r2SCAN gives Ti4MoGe3 (I4/mcm) a modulus of rigidity (G) of 83 GPa and a modulus of elasticity in tension of 212 GPa.